Calculated properties

Formula  Symmetry  Case  Functional  Remark  Result
Pb3HgSe4  P4/mmm, #123  -  GFN1-xTB (tight binding)  without LO-TO splitting  highest Γ-point phonon frequency 185 cm^-1
Ag4SiGeSe6  Cm, #8  -  SevenNet-l3i5 (machine-learned potential)  -  formation energy from the elements -0.23 eV per atom
AgCuAl2Te4  I-42m, #121  -  HISS  without LO-TO splitting  highest Γ-point phonon frequency 355 cm^-1
rhombohedral BaTiO3  -  ε_biax = -0.8% in the (11-20) plane  rigid-ion Morse (force field)  doubtful  E(ε) − E(0) 1.824 meV atom⁻¹; mean in-plane stress (negative in compression) -2.861 GPa